Calculated properties

cubic rubidium calcium magnesium iodide (Rb2CaMgI6) (#225)
functional: HSE06 hybrid DFT
calculated lowest direct bandgap: 3.72 eV

spinel Y2CdS4 (Fd-3m)
functional: r2SCAN+rVV10
net magnetization: 0.00 μB per atom